DFT results

[r²SCAN] Cu4Au5Zn in P4/mmm: mean interband ε″ (800–2500 nm) = 12
[r2SCAN+rVV10] La2Ni2Te in P-6m2: mean interband ε″ (800–2500 nm) = 17